Q: What does Boltzmann equation in r²SCAN give for K$_{4}$In$_{4}$Ge$_{19}$ in No. 218 (temperature: 300)?
A: The average lattice thermal conductivity at 300 K from the Boltzmann transport equation with r2SCAN is 2.77 W m⁻¹ K⁻¹, the smallest principal value of the lattice thermal conductivity tensor at 300 K from the Boltzmann transport equation with r²SCAN is 2.77 W m⁻¹ K⁻¹, the anisotropy factor κ$_{lat}$(max)/κ$_{lat}$(min) at T = 300 K from the BTE with the r2SCAN meta-GGA is 1.00, the average frequency-normalised phonon broadening at 300 K at the r2SCAN level is 1.2 % and the Wigner coherence term as a fraction of the total lattice thermal conductivity at 300 K (r2SCAN, Boltzmann transport) is 8.57 %.

Q: What does HSE06 give for antifluorite Mg2Sn in Fm-3m (remark: without spin-orbit coupling)?
A: The calculated band gap is 0.21 eV.
Measurements on it find a band gap of 0.21 eV (antifluorite, 298 K).

Q: What does r2SCAN give for chalcopyrite LiInS2 in I-42d?
A: The shear modulus is 18 GPa and the Young modulus is 47 GPa.

Task: estimate the LDA result for Au$_{2}$Be in No. 139.
Answer: formation energy per atom -0.18 eV atom⁻¹